First-principles data

Ca3Al2As4 (C2/c), C on As's site, site 8f at 0.15 0.09 0.94, in the growth that favours it most
functional: r2SCAN with HSE06 band edges
midgap formation energy: 1.54 eV

RbY(SeO<sub>3</sub>)Cl<sub>2</sub>(010) surface (P-1), O-terminated, with Cl beneath, from the bulk band edges
functional: HSE
electron affinity: 2.03 eV

SrV<sub>2</sub>O<sub>6</sub> (strontium metavanadate) (C2/m), Cl incorporated on the O sublattice, crystallographic site 4i, (x, y, z) = (0.32, 0, 0.85)
functional: r2SCAN with HSE06 band edges
remark: The perfect crystal gains by a distortion that a defect or a carrier set off in another calculation, so it is probably unstable at 0 K, and these numbers are for the undistorted form
unpaired-spin count for q = +1: 0.00
unpaired-spin count for q = 0: 1

ordered Ba<sub>3.5</sub>Ca<sub>0.5</sub>IrO<sub>6</sub>(01-12) surface (R32), terminated by 2 Ba (out of Ba<sub>3</sub>Ca), with O beneath, from the bulk band edges
functional: r²SCAN
remark: The ionisation energy lies outside the usual range, so it may be wrong
ionization potential (IP): 1.27 eV

cubic Y2O3 (Ia-3), interstitial C
functional: r2SCAN with HSE06 band edges
free-to-bound emission linewidth at 300 K (hole capture in charge state +1): 0.81 eV

Zr<sub>5</sub>Pb<sub>3</sub>S(11-22) surface (P6<sub>3</sub>/mcm), Pb-terminated, with 2 Zr beneath
functional: r²SCAN
isotropic surface stress f (tensile positive): 1.6 N/m

ZnCr2O4 (Fd-3m), (110) surface, ending in half a plane of O over half a plane of Cr, half a plane of O and ZnCrO2, from the bulk band edges
functional: HSE
ionization potential (IP): 7.00 eV

Cu<sub>2</sub>O (cuprous oxide) (Pn-3m), Mg-vacancy pair (Mg<sub>Cu</sub>–V<sub>Cu</sub>)
functional: HSE
remark: shallow levels aren't counted
q (only stable state): 0 e

Co<sub>3</sub>Ga<sub>2</sub>Ge<sub>2</sub>(001) surface (Immm), terminated by half a layer of Co, with Ga beneath
functional: r²SCAN
vertical relaxation of surface cobalt (negative towards the centre of the slab): -0.18 Å

C15 ZrMo<sub>2</sub>(110) surface, ZrMo-terminated, with Mo beneath
functional: r²SCAN
vacuum work function: 3.84 eV

SrNiGe<sub>3</sub>(100) surface (I4mm), SrNiGe<sub>3</sub>-terminated, with SrNiGe<sub>3</sub> beneath
functional: r²SCAN
isotropic surface stress f (tensile positive): 1.7 N/m

ZB gallium arsenide, Si-vacancy pair (Si<sub>Ga</sub>–V<sub>As</sub>)
functional: HSE
remark: Si_Ga–v_As(-1) can rearrange into a lower defect; Si_Ga–v_As can rearrange into a lower defect
(0/−) charge transition level above the VBM: 1.11 eV
(0/−) charge transition level below the CBM: 0.24 eV

InGa3N4 (P3m1), O on N's site, site 1b at 1/3 2/3 0.92
functional: r2SCAN with HSE06 band edges
(+/0) charge transition level above the VBM: 1.84 eV
(+/0) charge transition level below the CBM: 0.02 eV

X1 phase yttrium orthosilicate(100) surface, O-terminated, with YO beneath, from the bulk band edges
functional: HSE
electron affinity: 0.41 eV

NdFe4Sb12 (Im-3), (110) surface, ending in half a plane of Sb over Fe2Sb2
functional: r²SCAN
vacuum work function: 4.59 eV

MgZnSi2P4 (I-4), (101) surface, ending in half a plane of P over Zn, from the bulk band edges
functional: r²SCAN
electron affinity: 4.45 eV

monoclinic zirconia, Cl incorporated on the O sublattice
functional: PBE0
metastable (2+/+) charge transition level above the VBM: 0.75 eV

K<sub>3</sub>MnCrO<sub>8</sub>(11-20) surface (R3m), terminated by 2 O, with K<sub>3</sub>MnCrO<sub>4</sub> beneath, from the bulk band edges
functional: HSE
ionization potential (IP): 7.50 eV

Mg2ZnS3 (Cc), Zn vacancy
functional: r2SCAN with HSE06 band edges
remark: further charges may be stable
unpaired-spin count for q = +2: 0.00
unpaired-spin count for q = -1: 1
unpaired-spin count for q = -2: 0.00

BeZnSi<sub>2</sub>As<sub>4</sub> (I-4), Be vacancy
functional: r2SCAN with HSE06 band edges
unpaired-spin count for q = 0: 0.00
unpaired-spin count for q = -1: 1
unpaired-spin count for q = -2: 0.00

SrSb2F12 (P-1), Sb on Sr's site
functional: r2SCAN+rVV10 with HSE06 band edges
remark: further charges may be stable
(3+/+) charge transition level above the VBM: 1.82 eV
(3+/+) charge transition level below the CBM: 5.42 eV

ordered Hf<sub>0.5</sub>Zr<sub>0.5</sub>O<sub>2</sub> (Pc), Al-Mg pair (Al<sub>Hf</sub>–Mg<sub>Hf</sub>), alloy in an ordered configuration
functional: HSE
remark: the host may rearrange around Al_Hf–Mg_Hf(+1); a lower state of Al_Hf–Mg_Hf(+1) may be missing
total magnetisation (charge state +1): 2 μ_B

EuAu<sub>3</sub>(CN)<sub>6</sub>·3H<sub>2</sub>O(10-10) surface (P6<sub>3</sub>/mcm), terminated by half a layer of Au, with 2 H beneath
functional: r2SCAN+rVV10
surface formation energy: 0.32 J/m^2

AuMn₃N (110) surface (#221), outermost layer MnAuN, subsurface 2 Mn and, on the other side, outermost layer 2 Mn, subsurface MnAuN
functional: r²SCAN
average surface formation energy: 1.84 J/m^2
directionally averaged mean tensile surface stress f: 0.9 N/m

SrCa<sub>2</sub>Se<sub>3</sub> (P-3m1), Sr antisite on the Ca site, in the growth environment that most promotes this defect
functional: r2SCAN+rVV10 with HSE06 band edges
E<sub>f</sub>(q = 0, E<sub>F</sub> = E<sub>VBM</sub>): 0.08 eV

W0.238Mo0.762S2 (P63/mmc), random alloy
functional: HSE
calculated SOC-corrected band gap: 1.45 eV
calculated min. direct E<sub>g</sub> (sampled k-points): 2.15 eV
calculated band gap bowing parameter: 0.24 eV
bowing parameter b (with SOC): 0.31 eV

AcSF (P4/nmm), S antisite on the F site, in the growth environment that most promotes this defect
functional: r2SCAN with HSE06 band edges
remark: further charges may be stable
E<sub>f</sub>(q = +3, E<sub>F</sub> = E<sub>VBM</sub>): 0.00 eV
E<sub>f</sub>(q = +1, E<sub>F</sub> = E<sub>VBM</sub>): 0.55 eV
E<sub>f</sub>(q = -1, E<sub>F</sub> = E<sub>VBM</sub>): 3.01 eV

SrFeP<sub>2</sub>O<sub>7</sub>(100) surface (P2<sub>1</sub>/c), SrO-terminated, with PO beneath
functional: r2SCAN+U
vertical relaxation of surface oxygen (negative towards the centre of the slab): -0.10 Å
vertical relaxation of surface strontium (negative towards the centre of the slab): -0.42 Å

Ba<sub>6</sub>SrZr(BO<sub>3</sub>)<sub>6</sub> (R-3), H in an interstitial position, in the growth environment that most promotes this defect
functional: r2SCAN with HSE06 band edges
midgap formation energy: 1.42 eV

C<sub>3</sub>H<sub>12</sub>Li<sub>2</sub>N<sub>6</sub>O<sub>7</sub>S(11-1) surface (C2/c), H<sub>3</sub>O-terminated, with Li beneath, from the bulk band edges
functional: r2SCAN+rVV10
ionization potential (IP): 6.53 eV

beta-Na<sub>2</sub>CuP<sub>2</sub>O<sub>7</sub>(100) surface, Na-terminated, with O beneath
functional: r²SCAN
calculated E<sub>gap</sub> at the surface: 1.82 eV

GdPtAs (P6<sub>3</sub>/mmc)
functional: r²SCAN
absolute value of the spin moment μ<sub>S</sub> at the Gd site (SOC included): 7.02 μ_B
net spin magnetisation including spin-orbit coupling: 7.05 μB per formula unit